Simulation summary

the first transition state in the aqueous cleavage of the Ta-O bond of TaO(OH)2-OTaO(OH)2 (a cluster model of Ta2O5) by oxalic acid (3 further explicit waters, etchant at 1 mol/L, a path on which the metal first binds the new group; at this point: Ta-O forms) was studied in B3LYP-D4/C-PCM, where its internuclear distance of the scissile Ta–O bond to the leaving group equals 1.915 Å, its imaginary frequency (absolute value) equals 66 cm⁻¹, its r(Ta–O, forming) equals 3.017 Å and its entering group–reaction centre–leaving group angle equals 75 °.
the fourth intermediate in the aqueous cleavage of the Ta-O bond of TaO(OH)2-OTaO(OH)2 (a cluster model of Ta2O5) by HO2⁻ (keeping its O-O bond) (3 further explicit waters, etchant at 1 mol/L, a path on which the metal first binds the new group; at this point: with the bond whole and a new group other than water on the metal) was studied in B3LYP-D4/C-PCM, where its internuclear distance of the scissile Ta–O bond to the leaving group equals 2.157 Å.
the third intermediate in the aqueous cleavage of the Ta-O bond of TaO(OH)2-OTaO(OH)2 (a cluster model of Ta2O5) by oxalic acid (3 further explicit waters, etchant at 1 mol/L, a path on which the metal first binds the new group; at this point: with the bond whole and a new group other than water on the metal) was studied in B3LYP-D4/C-PCM, where its internuclear distance of the scissile Ta–O bond to the leaving group equals 2.113 Å.